DFT results

Within PBEsol, CoGe3NiPd2Zr2 in No. 38 (remark: doubtful: the cell and its end members may not have kept one structure) is found to have a mixing enthalpy with respect to Amm2 Zr2CoPd3Ge3 and Amm2 Zr2CoNi3Ge3 of 11.89 meV atom⁻¹.

Within r2SCAN, Ti substituting for Sc in CMn2Sc2Si2 in No. 139 (1 in 10) is found to have an a-axis lattice constant of 3.788 Å, a lattice constant c of 13.46 Å, a mean dopant–nearest-neighbour distance of 2.136 Å and a ΔV/V (per-atom volumes) of -0.788 %.

Within optPBE-vdW, the (11-20) surface of MgHgI2 in R-3m (6.1 Å film) (remark: doubtful: it includes the strain energy of another functional's geometry) is found to have a surface formation energy of 0.20 J/m^2.

intermetallic Ta4W in No. 87 was studied in GAM, where its volume equals 17.8 Å³ per atom.

Within PBEsol, intermetallic V4Pd in No. 69 is found to have an enthalpy of formation of -0.10 eV atom⁻¹.

Within PBEsol, a neutral Si vacancy (site 2 of 7) in GeIr2Pt6Si7 in No. 6 (32-atom cell, from the pure elements) is found to have an E_form of 2.20 eV.

A neutral In-on-Ga antisite in Cu2GaHf2InPd2 in No. 115 (32-atom cell) was studied in PBEsol, where its electronic density of states near the Fermi level (within about 0.4 eV) equals 0.380 states/eV per atom.

Within HSE06, vanadium substituting for Cd (next to 4 Te) in Cd3Hg2Se2Te3 in No. 8 (1 in 9) (remark: doubtful) is found to have a calculated largest spacing between adjacent energy levels near the Fermi level of 0.308 eV.